DFT results

Calculations on the product complex of the gas-phase reaction HfI4 + Si(OCH3)(OSiH3)3 → Hf(OSi(OSiH3)3)I3 + CH3I (singlet; second reactant: a molecular model of a methoxy group; surface modeled: silica) with ωB97X-D3(BJ) yield a distance between the C and I atoms that become bonded in the reaction of 2.11 Å and a Mayer bond order of the C–I bond formed in the reaction of 1.02.

With ωB97X-D3(BJ), we obtain for the reactant complex of the gas-phase oxidative addition MoCp(CO)(NO) + CH3CH2I → Mo(C2H5)CpI(CO)(NO) (spin singlet) a C–I separation for the bond that undergoes scission in the reaction of 2.14 Å, a Mayer bond order (MBO) of the C–I bond cleaved during the reaction of 0.98, a distance between the Mo and C atoms that become bonded in the reaction of 3.88 Å, a Mayer bond order of the Mo–C bond formed in the reaction of 0.00, a distance between the Mo and I atoms that become bonded in the reaction of 2.70 Å and a Mayer bond order of the Mo–I bond formed in the reaction of 0.64.

Calculations on the transition state of the gas-phase oxidative addition Ni(CO)3 + CH3CH2I → Ni(C2H5)I(CO)3 (singlet path) with ωB97X-D3(BJ) yield a C···I separation in the bond undergoing cleavage of 2.55 Å, a Mayer bond order for the C-I bond being cleaved of 0.58, an interatomic distance R(Ni-C) of the incipient bond of 2.41 Å, a Ni–C Mayer bond order (forming bond) of 0.37, an interatomic distance R(Ni-I) of the incipient bond of 2.54 Å and a Ni–I Mayer bond order (forming bond) of 0.58.

With ωB97X-D3(BJ), we obtain for the transition state of the gas-phase oxidative addition RhCp(CO) + CH3CH2I → Rh(C2H5)CpI(CO) (singlet pathway) a C···I separation in the bond undergoing cleavage of 2.40 Å, a Mayer bond order for the C-I bond being cleaved of 0.69, an interatomic distance R(Rh-C) of the incipient bond of 2.60 Å, a Rh–C Mayer bond order (forming bond) of 0.28, an interatomic distance R(Rh-I) of the incipient bond of 2.63 Å and a Rh–I Mayer bond order (forming bond) of 0.63.